Calculated properties

The (101) surface of Ta6Mo (I4/mmm) (9.6 Å film) was studied in r2SCAN, where its electronic DOS in a window of about ±0.2 eV centered on the Fermi energy equals 0.841 states/eV per atom.
The (100) surface of Mg5Zr4 (I4/mmm) (9.8 Å film) was studied in WC (remark: doubtful), where its electronic DOS in a window of about ±0.2 eV centered on the Fermi energy equals 0.728 states/eV per atom.
Pt_Pd in CaPd2NiGa4 (R-3m) (1 out of 8) was studied in HSE06, where its substitution energy equals -0.2 eV.
CsTe (Pbam) was studied in sX-LDA, where its calculated E_gap equals 1.4 eV.
Within optB88-vdW, Pt5PdCu4 (P4/mmm) (remark: doubtful: it includes the strain energy of another functional's geometry) is found to have a formation energy of -0.1 eV per atom.
A 2D form of Na2HfI6 (R-3) (layer number N = 1) was studied in GW (G₀W₀@r²SCAN), where its calculated minimum direct band gap equals 5.192 eV.
Within r²SCAN+D3(BJ), Cd substituting for B in NaBTiO4 (I-4) (1 in 5) is found to have a cell spin magnetic moment of 1 μ_B and a largest on-site spin moment of 0.056 μ_B.
vacancy-ordered double perovskite Cs2HfBr6 was studied in r²SCAN+rVV10+SOC, where its formation energy equals -2.1 eV per atom. Measurements on Cs2HfBr6 (Fm-3m) find a formation enthalpy of -1793 kJ/mol, or -2.065 eV/atom (298 K).
Within HISS, a (110)-oriented film of Pb3SnSe4 (≈12-Å-thick layer, film plane {100} in the underlying cubic frame, outermost Sn exchanged for Zn) is found to have a VBM depth below vacuum of 4.6 eV.
Within LDA, Br_S in AsS (C2/m) (1 out of 24) is found to have an electronic DOS in a window of about ±0.4 eV centered on the Fermi energy of 0.185 states/eV per atom.
HfTiNbMn3 (I4/mmm) was studied in PBEsol, where its net spin moment equals 0.1 μB/atom.
A 2D form of WSTe (R3m) (layer number N = 1) was studied in PBEsol+D3(BJ)+SOC, where its m_h* (harmonic average over directions) equals 2.824 m₀.